DFT results

Experiment gives GaP (F-43m) an ionisation energy of 5.86 eV.
Task: estimate the HSE06@PBE result for the (112̄0) face of wurtzite gallium(III) phosphide (t_film = 7.7 Å).
Answer: ionization energy 5.97 eV

Task: estimate the DFT-PBE result for the (010) face of Al2 Ga1 P3 in Imm2, orthorhombic (t_film = 17.5 Å).
Answer: ionization energy 5.53 eV

Q: What does DFT-PBEsol give for the (11-20) surface of LiZnSb in P63mc (8.7 Å film)?
A: The ionization energy is 4.03 eV.

Q: What does PBEsol+D3(BJ) give for a 2D form of As1 Ge1 Se1 in Pnna, orthorhombic (1 ML)?
A: The ionization energy is 5.68 eV.

Q: What does DFT-PBE give for a (110) slab of mercuric telluride (thickness: approx. 12 Å)?
A: The ionization energy is 4.72 eV.

Task: estimate the revPBE+D3(BJ) result for the (112̄0) face of Hg1 K1 Sb1 in P6₃/mmc, hexagonal (t_film = 4.8 Å).
Answer: ionization energy 3.40 eV

Task: estimate the DFT (LDA) result for a 2D form of H2 Ni1 O2 in P3̄m1, trigonal (1 ML).
Answer: ionization energy 2.17 eV

Task: estimate the rSCAN result for a (110) film of AlAs (about 10 Å thick, with Sb for the outermost As).
Answer: ionization energy 5.02 eV

Task: estimate the PBE0@PBE result for a (10-10) film of CdTe (about 12 Å thick, with Se for the outermost Te).
Answer: ionization energy 6.38 eV

Q: What does HSE06@PBE give for a 2D form of Mo3 S1 Se3 Te2 in Cm, monoclinic (1 ML) (remark: doubtful)?
A: The ionization energy is 5.32 eV.

Task: estimate the DFT-PBEsol result for the (110) face of Mg1 O2 Zn1 in P4/mmm, tetragonal (t_film = 6.4 Å).
Answer: ionization energy 4.54 eV

Task: estimate the DFT-PBEsol result for the (110) face of HP3-silicon disulfide (t_film = 9.7 Å).
Answer: ionization energy 6.71 eV